DFT results

According to PBE+D3(BJ), SnSSe (space group Cc) (remark: without LO-TO splitting) has a highest optical phonon frequency at Γ of 328 cm^-1.
According to GLLB-SC, TiSi2O6 (space group C2) (ε_biax = -3% in the (001) plane, all other strains zero) has a calculated Eg of 6.9 eV.
At the r2SCAN meta-GGA level, NiTe (space group R3m) shows a density of states within about 0.2 eV of the Fermi energy of 0.522 states/eV per atom.
According to DFT (PBE), RhNiAl2 (space group P4/mmm) ((001) biaxial strain, ε = -3.6%) has a mean atomic volume of 13 Å3/atom.